Computed values

Q: What does r2SCAN+U give for monoclinic AsCNa₃O₇V (P2₁/m, no. 11)?
A: The distance between the nearest carbon and oxygen atoms is 1.28 Å, the distance between the nearest arsenic and oxygen atoms is 1.68 Å, the distance between the nearest vanadium and oxygen atoms is 2.10 Å and the distance between the nearest sodium and oxygen atoms is 2.30 Å.

Task: estimate the r2SCAN+U result for triclinic CuDy₂Ge₄O₁₂ (P1̄, no. 2).
Answer: Cu-site Vzz -15.1 ×10²¹ V/m², asymmetry parameter η of the Cu EFG tensor 0.02, abs(CQ) for Cu 80.4 MHz and highest nuclear quadrupole resonance frequency of copper 40.2 MHz

Q: What does r2SCAN shifted to the HSE06 gap + spin-orbit coupling give for monoclinic BeBr₃Tl (C2/m, no. 12)?
A: The direct absorption onset at α = 1 μm⁻¹ is 4.33 eV, the calculated blueshift of the absorption onset from the bandgap is 0.30 eV, the direct absorption onset at α = 10 μm⁻¹ is 4.67 eV, the 589 nm absorption coefficient due to k-conserving transitions is 0.00 per μm and the theoretical maximum power conversion efficiency of a 0.5 μm thick solar cell from direct absorption is 0.0 %.

Task: estimate the r2SCAN shifted to the HSE06 gap result for orthorhombic Cl₈Li₅Sc (Cmmm, no. 65).
Answer: direct absorption onset at α = 1 μm⁻¹ 5.64 eV, calculated blueshift of the absorption onset from the bandgap 0.10 eV, direct absorption onset at α = 10 μm⁻¹ 5.73 eV, 589 nm absorption coefficient due to k-conserving transitions 0.00 per μm and theoretical maximum power conversion efficiency of a 0.5 μm thick solar cell from direct absorption 0.0 %

Q: What does r²SCAN give for Sr3Al2MoO9 (P-3m1)?
A: The elastic constant C11 is 341 GPa, the elastic constant C12 is 104 GPa, the elastic constant C13 is 81.5 GPa, the elastic constant C33 is 357 GPa, the elastic constant C44 is 95.1 GPa and the elastic constant C14 is 31.2 GPa.

Q: What does r²SCAN give for MoPt6Al (P4/mmm)?
A: The optical reflectivity R at 450 nm is 63 %, the optical reflectivity R at 550 nm is 63 %, the optical reflectivity R at 633 nm is 61 % and the optical reflectivity R at 650 nm is 61 %.

Q: What does r²SCAN give for Ag3AuIn3O8 (P-1)?
A: The me* at 8° from [11̄0] is 1.2 m_0, the me* at 13° from [111̄] is 7.9 m_0 and the electron effective mass in a direction tilted 3 degrees from the c axis is 38 m_0.

Q: What does HSE06 give for KBaNpO4 (I4mm)?
A: The calculated energy gap is 2.60 eV.

Task: estimate the r²SCAN result for tetragonal Al₂ScZr (P4/mmm, no. 123).
Answer: absorption cross section per unit volume of a small sphere in water from 400 to 700 nm 15 μm²/μm³ and absorption cross section per unit volume of a small sphere in water from 700 to 1350 nm 6.4 μm²/μm³

Q: What does r²SCAN give for triclinic Ag₃Cu₃P₂S₈ (P1, no. 1)?
A: The per-atom electron population of the occupied Ag(4d) states is 9.8, the silver 4d band centre (filled states only, valence band top at zero) is -3.65 eV, the per-atom electron population of the occupied Cu(3d) states is 9.8, the copper 3d band centre (filled states only, valence band top at zero) is -1.86 eV, the per-atom electron population of the occupied P(3p) states is 2.8 and the per-atom electron population of the occupied S(3p) states is 4.7.

Task: estimate the r2SCAN+rVV10 result for hexagonal KPbSb (P6₃mc, no. 186).
Answer: average QTAIM atomic volume of K 23.5 Å3, average QTAIM atomic volume of Pb 42.1 Å3 and average QTAIM atomic volume of Sb 46.1 Å3

Task: estimate the r²SCAN result for tetragonal Pd₁₂PtZn₃ (P4/mmm, no. 123).
Answer: absorptive part ε2 of the interband dielectric function averaged from 800 to 2500 nm 51

Q: What does r²SCAN give for La2Zn4Al3Si (P-4m2)?
A: The real part ε1 of the complex permittivity for 633 nm light is -1.2 and the ε2 at 633 nm is 28.

Task: estimate the r2SCAN+U result for rhombohedral Ba₄KNp₃O₁₂ (R3̄, no. 148).
Answer: average QTAIM charge of K 0.82 e, average QTAIM charge of Ba 1.61 e, average QTAIM charge of Np 2.63 e and average QTAIM charge of O -1.26 e

Q: What does r2SCAN shifted to the HSE06 gap give for trigonal AgH₆K₂Rh (P3̄m1, no. 164)?
A: The ordinary refractive index at 589 nm is 1.86 and the nc(589 nm) is 2.24.

Task: estimate the r²SCAN result for Sc3BC3 (Cmcm).
Answer: mean atomic volume 12.3 Å^3/atom

Task: estimate the HSE06 result for rhombohedral BeCs₂Rb₂Sb₂ (R3̄m, no. 166).
Answer: calculated energy gap 1.81 eV

Task: estimate the r2SCAN+U result for monoclinic CaMn₂O₈P₂ (C2/c, no. 15).
Answer: Ca-site Vzz 1.53 ×10²¹ V/m², asymmetry parameter η of the Ca EFG tensor 0.76, abs(CQ) for Ca 1.51 MHz and highest nuclear quadrupole resonance frequency of calcium 0.303 MHz

Task: estimate the r2SCAN+rVV10 result for monoclinic C₆H₅CuN₄O₂S (P2₁/c, no. 14).
Answer: average QTAIM charge of Cu 0.68 e, average QTAIM charge of C 0.44 e, average QTAIM charge of O -0.52 e, average QTAIM charge of N -0.93 e, average QTAIM charge of H 0.26 e and average QTAIM charge of S 0.13 e

Task: estimate the r²SCAN result for FeGaGe (Fddd).
Answer: D(EF) 0.39 per eV per atom

Task: estimate the r2SCAN + spin-orbit coupling result for monoclinic C₁₄H₁₈CuIN₄S₂ (C2/c, no. 15).
Answer: hole-band spin splitting 0.00 meV, linear-in-k valence-band spin-splitting parameter 0.00 eV Å, conduction-electron spin splitting 0.00 meV and k-linear conduction-band spin-splitting coefficient 0.00 eV Å

Q: What does r²SCAN give for monoclinic Ba₄O₁₂Ru₃Yb (Cm, no. 8)?
A: The magnetic moment is 0.00 Bohr magnetons per atom.

Task: estimate the r²SCAN result for orthorhombic Au₄In₃Si (Pmm2, no. 25).
Answer: D(EF) 0.28 per eV per atom

Task: estimate the r²SCAN result for rhombohedral Eu₂GdO₆Os (R3̄, no. 148).
Answer: mean atomic volume 13.8 Å^3/atom